DFT results

With r²SCANh, we obtain for Ba₂BiSbO₆ (R3̄, #148) a calculated bandgap energy of 3.0 eV.
With HSE06, we obtain for CaC2O4 (Pmna) a calculated bandgap energy of 4.9 eV.